Calculated properties

crystal, symmetry, system, functional, remark, vertical emission energy if radiative (hole capture at charge 0) [eV], vertical photoionization energy (hole release from charge +1) [eV]
monoclinic HfO2, P21/c, "Se on O's site, on the O site with 3 Hf neighbours at a mean 2.08 Å, net spin 1 μB at charge +1 and 0 μB at charge 0", HSE06, it has rearranged away from the named sites; one charge is never the lowest (negative U); the host also self-traps holes; such energies were too low in their lab check, 0.97, 3.23